Calculated properties

GGA-PBE run on ordered Hf0.5Ti0.5O2 (P-4m2) finished: calculated minimum direct energy gap = 2.406 eV
optB88-vdW run on TiMoS4 (P-6m2) (remark: doubtful: it includes the strain energy of another functional's geometry) finished: formation energy from the elements = -1.2 eV per atom
WC run on AgGa (Pm-3m) finished: density of states N(E) averaged over approximately EF ± 0.2 eV = 0.358 states/eV per atom, average band velocity magnitude at EF = 11.57 10⁵ m/s
MACE-MPA-0 (machine-learned potential) run on SnHfO4 (Imma) finished: formation energy from the elements = -2.5 eV per atom